Calculated properties

Calculations on LaZn2Al5 [Immm] with r²SCAN yield a wavelength (dip in reflectance) of 630 nm and a reflectance (dip in reflectance) of 65 %.
With r²SCAN+rVV10, we obtain for C3H4BN2Cl3 [P-1] a distance to the next valence band of 0.10 eV.
Calculations on Mn2 O9 Ru1 Sr3 [P-3m1] with r²SCAN+U yield a net magnetic moment of 0.3 μB per atom.
With r²SCAN, we obtain for In1 Ni2 Y5 [I4/mcm] a mean Bader basin volume (Y) of 19.7 Å³, a mean Bader basin volume (Ni) of 27.9 Å³ and a mean Bader basin volume (In) of 44.1 Å³.
With r²SCAN, we obtain for Al2 Ba1 Pt2 [I4/mmm] a shear modulus of 24.6 GPa, a Young's modulus of 64.2 GPa, a Poisson ratio of 0.30, a density of 8.90 g/cm³, a hydrostatic bulk modulus of 48.9 GPa and a universal anisotropy index of 1.5.
With r²SCAN shifted to the HSE06 gap, we obtain for CuP3O9 [P212121] a computed onset above band gap of 0.01 eV, an onset of direct absorption at 10 per μm of 2.52 eV, a direct absorption at 589 nm of 0.00 per μm and an efficiency of an ideal solar cell 0.5 μm thick by direct absorption of 15.8 %.
Calculations on C1 N4 Th2 [I4/mmm] with r²SCAN yield a nearest neighbours (C–N) of 1.24 Å and a nearest neighbours (Th–N) of 2.30 Å.
Calculations on Ag1 S3 Se1 Sn2 [R-3m] with r²SCAN+rVV10 yield a field gradient Vzz (Ag) of 5.06 ×10²¹ V/m², a field gradient's asymmetry (Ag) of 0.00, a field gradient Vzz (Se) of -4.60 ×10²¹ V/m², a field gradient's asymmetry (Se) of 0.00, a field gradient Vzz (S) of 3.51 ×10²¹ V/m² and a field gradient's asymmetry (S) of 0.96.
With r²SCAN+U shifted to the HSE06 gap, we obtain for Mg1 O10 P2 V2 [C2/m] an onset of direct absorption at 1 per μm of 3.82 eV, a computed onset above band gap of 0.09 eV, an onset of direct absorption at 10 per μm of 6.59 eV, a direct absorption at 589 nm of 0.00 per μm and an efficiency of an ideal solar cell 0.5 μm thick by direct absorption of 0.2 %.
Calculations on Br6 H8 N2 Pt1 [Fm-3m] with r²SCAN+rVV10 yield an electron density of states mass of 0.91 m_e, an effective density of conduction states at 300 K of 2.2e+19 per cm³, a distance to the next conduction band of 1.17 eV, a hole mass of 1.4 m_e, a hole density of states mass of 5.9 m_e and an effective density of valence states at 300 K of 3.6e+20 per cm³.
Calculations on Ag4 Cu1 Y5 [P4/mmm] with r²SCAN yield a shear modulus of 31.5 GPa, a Young's modulus of 82.5 GPa, a Poisson ratio of 0.31, a density of 6.72 g/cm³, a hydrostatic bulk modulus of 72.7 GPa and a universal anisotropy index of 0.06.
With r²SCAN, we obtain for In1 Nb1 Ti6 [Pm-3] a mean Bader basin volume (Ti) of 14.6 Å³, a mean Bader basin volume (Nb) of 28.3 Å³ and a mean Bader basin volume (In) of 27.3 Å³.